DFT results

Crystal & Space group & Functional & Remark & Result \\
\hline
L12 CuPt3 & Pm-3m & PBE & doubtful & average v_F 3.863 10⁵ m/s \\
TiSnS4 & #12 & LDA & doubtful & electronic density of states near the Fermi level (within about 0.2 eV) 0.204 states/eV per atom \\